{"formula": "rock-salt indium monotelluride", "case": "-1% [001] uniaxial strain", "xc": "PET-OMat-S (machine-learned potential)", "remark": "without LO-TO splitting", "highest Γ-point phonon frequency [cm-1]": 80}